Simulation summary

* subsurface interstitial Cl under the Ru(10-10) surface, 1.4 Cl atoms/nm², most stable site 2.15 to 4.3 Å deep: rev-vdW-DF2 (remark: metastable, as a structure with a displaced host atom lies over 1 eV lower) h_Cl above the clean-surface top atomic plane -3.35 Å, distance from the chlorine atom to its nearest ruthenium neighbor 2.10 Å, Cl Bader charge -0.51 e